Calculations on FeRh4ZnIn2 (space group P4/mmm) with MACE-MPA-0 (machine-learned potential) (remark: without LO-TO splitting) yield a highest phonon wavenumber at q = 0 (without LO–TO splitting) of 218 1/cm.
Calculations on Ru3Co4Ni (space group Pm) with MACE-MPA-0 (machine-learned potential) (remark: without LO-TO splitting) yield a highest phonon wavenumber at q = 0 (without LO–TO splitting) of 220 1/cm.